DFT results

bilayer of WSSe (S-W-Se from the bottom) on MoSSe (S-Mo-Se from the bottom) sliding from AbA BcB to AbA CaC stacking, site order bottom to top, uppercase = anion, coherently strained layers | rev-vdW-DF2 (remark: not checked against measurements; sensitive to the choice of valence shells) | interlayer binding energy (in AbA BcB stacking): 22.73 meV/Å² | sliding barrier (out of AbA BcB stacking): 19.40 meV per unit cell | sliding barrier per area (out of AbA BcB stacking): 2.147 meV/Å² | energy barrier for sliding out of AbA CaC stacking: 12.80 meV per unit cell | peak interlayer shear stress (out of AbA BcB stacking): 557 MPa